Calculations on As substituting for P (site 3 of 3) in InAl2P3 (space group Cc) (1 in 24) with B1WC yield a theoretical widest gap near the Fermi level of 2.345 eV and a theoretical gap between filled and empty levels of 2.345 eV.
With DFT-PBEsol, we obtain for the (100) surface of Ba1 La1 Si2 (space group Cmcm, orthorhombic) (d_slab = 6.8 Å) a work function of 3.1 eV.
With r2SCAN-L, we obtain for Al substituting for Sn in Sb2 Sn1 Te4 (space group R-3m, rhombohedral) (site fraction 1/4) (remark: doubtful: it includes the strain energy of another functional's geometry) a substitution energy of 0.3 eV.
With hybrid DFT (HSE06), we obtain for Ti substituting for Sc in Pt2 Sc1 Zn3 (space group P6/mmm, hexagonal) (site fraction 1/6) a density of states within about 0.4 eV of the Fermi level of 0.383 states/eV per atom, a spin polarisation near the Fermi level of -5.52 % and a largest spin moment on one atom of 0.936 μB.